TaPd2Al (space group P4/mmm) by PET-OMat-S (machine-learned potential) → E_f -0.59 eV/atom
Pt2CdCu intermetallic (space group P4/mmm) by MACE-MPA-0 (machine-learned potential) (remark: without LO-TO splitting) → top zone-centre optical mode 197 cm⁻¹
O2 P2 S1 (space group P-3m1) by r²SCAN → cell volume per atom 15.8 A^3/atom
ReAlB4 (space group P6/mmm) by GGA-PBEsol → mass density 8.389 g/cm³, mean NN distance 1.936 Å, length of lattice vector a 2.958 Å, cell length c 6.699 Å, average of the 12 shortest interatomic distances from the Re site 2.434 Å